Calculated properties

FeCo2Ga in Fm-3m, -1.5% uniaxial strain along [111] by HSE06 → lowest optical phonon at the zone centre (negative if imaginary) 144.9 cm⁻¹
ordered InGa0.5Al0.5O3 in #187, (0001)-plane biaxial strain: +1.6% by PBEsol → lowest optical phonon at the zone centre (negative if imaginary) 87.86 cm⁻¹, mean lattice thermal conductivity at 300 K 16.79 W/(m K), lattice thermal conductivity across the c axis at 300 K 17.24 W/(m K), lattice thermal conductivity along the c axis at 300 K 15.88 W/(m K), mean lattice thermal conductivity at 300 K with a single isotope of each element 16.83 W/(m K)
delta-AuSn in P63/mmc, +1% uniaxial strain along [11-20], other dimensions held by PBEsol → lowest optical phonon at the zone centre (negative if imaginary) 51.20 cm⁻¹, electron-phonon coupling constant λ 0.495, electrons' mean free path at 300 K 10.36 nm
Cu2 Sb2 Sn1 in #166 by PET-OMat-S (machine-learned potential) → lowest optical phonon at the zone centre (negative if imaginary) 33.48 cm⁻¹
Au1 Hf1 Pt2 in #139, +1% (001) biaxial strain, out-of-plane dimension fixed by HSE06 → lowest optical phonon at the zone centre (negative if imaginary) 105.0 cm⁻¹
Cu1 In1 Ni1 in #38 by HSE06 → lowest optical phonon at the zone centre (negative if imaginary) 49.15 cm⁻¹
NiAs-type niobium monosulfide, (10-10)-plane biaxial strain: +3% by HISS → lowest optical phonon at the zone centre (negative if imaginary) 133.8 cm⁻¹
ordered HfSi0.75Ge0.25 in #6, constrained to the Pt4Si3Ge lattice by r2SCAN → lowest optical phonon at the zone centre (negative if imaginary) 72.97 cm⁻¹
Ag1 Mg1 Pd1 Pt1 in #47 by HSEsol → lowest optical phonon at the zone centre (negative if imaginary) 108.9 cm⁻¹
MgHg2ZnTe4 in Pmm2, on the lattice of CdHg2ZnTe4 by r2SCAN → lowest optical phonon at the zone centre (negative if imaginary) 23.43 cm⁻¹
Ba1 Cl4 in #2 by r2SCAN → lowest optical phonon at the zone centre (negative if imaginary) 46.05 cm⁻¹, mean electronic relative permittivity 3.505, long-wavelength refractive index (mean over directions) 1.872
Co2 W1 in #227 by HSE06 → lowest optical phonon at the zone centre (negative if imaginary) 109.0 cm⁻¹
ordered Hg0.5Cd0.5Se0.75Te0.25 in #6, +1.5% (100) biaxial strain, out-of-plane dimension fixed by r2SCAN → lowest optical phonon at the zone centre (negative if imaginary) 19.89 cm⁻¹
MgTi2Au3 in P4/mmm by HSE06 → lowest optical phonon at the zone centre (negative if imaginary) 57.90 cm⁻¹
Br2 H1 In1 in #194 by rVV10 → lowest optical phonon at the zone centre (negative if imaginary) 13.85 cm⁻¹
ordered AgInSe0.5S1.5 in #5 by SevenNet-l3i5 (machine-learned potential) → lowest optical phonon at the zone centre (negative if imaginary) 33.66 cm⁻¹